thallium(III) arsenate [I-4, #82] by PBE+D3 (remark: doubtful: it includes the strain energy of another functional's geometry) -> formation energy from the elements -0.93 eV per atom
Ni2GeSi [Pmn21, #31] by PBE -> longest center-to-vertex distance in the Si coordination polyhedron 2.438 Å
CsSbNb2O7 [P4/mmm, #123] by PBEsol -> theoretical density 5.476 g/cc, ⟨d_NN⟩ 2.097 Å, a 3.861 Å, unit cell dimension c 11.24 Å, Sb-site bond length averaged over the 12 nearest neighbours 2.668 Å
Ti3NiSi4 [Pm, #6], +2% biaxial strain in the (001) plane by PBEsol -> calculated band gap E_g 0.00 eV
SrNiOS [Pmmm, #47] by revPBE (remark: doubtful) -> magnetization M 0.30 μB/atom
rock-salt ZrN [Fm-3m], +3% uniaxial strain along [001], other dimensions held by PBEsol -> ⟨d_NN⟩ 2.276 Å, shortest bond length from Zr to its first coordination sphere 2.276 Å, longest center-to-vertex distance in the Zr coordination polyhedron 2.344 Å
W3Mo3Co7 [R3m, #160] by LAK (remark: doubtful: it includes the strain energy of another functional's geometry) -> formation energy from the elements 0.22 eV per atom
Cu3Au-type MnNi3, +1% biaxial strain in the (111) plane, other dimensions held by PBE -> magnetization M 1.17 μB/atom; vs experiment: unstrained Ni0.75Mn0.25 (Pm-3m): saturation moment per atom = 1.02 μB (atomically ordered)
Pb2Sn8Se5Te5 [Cm, #8] by PBEsol -> volume 29.2 Å3/atom
Co3Ni2Si10 [C2/m], +2% uniaxial strain along [001], other dimensions held by LDA -> DOS within ~0.4 eV of E_F 0.227 states/eV per atom
dolomite-type CaB2SnO6, -1.5% biaxial strain in the (10-10) plane, other dimensions held by PBE (remark: doubtful) -> harmonic average of the effective mass of holes over crystal directions 2.422 mₑ
W2SSe3, free-standing 2D crystal by PBEsol -> mean 2D Young's modulus 131.1 N/m
hexagonal close-packed niobium by optB88-vdW -> DOS within ~0.2 eV of E_F 1.421 states/eV per atom, mean Fermi velocity ⟨v_F⟩ 4.706 10⁵ m/s
Zr2Ti2CN3 [R3m, #160] by PET-OMAD-S (machine-learned potential) -> volume 10.7 Å3/atom
Cd2MgSeTe2 [P3m1, #156], +2% biaxial strain in the (0001) plane by SevenNet-l3i5+D3(BJ) (machine-learned potential) -> volume 32.7 Å3/atom
Cs4Au6S5 [P31m, #157], +1.5% biaxial strain in the (0001) plane by PBEsol+D3(BJ) (remark: doubtful: it relaxed to a cell whose proportions differ from the given one's by over 8%) -> electron effective mass m* 0.70 mₑ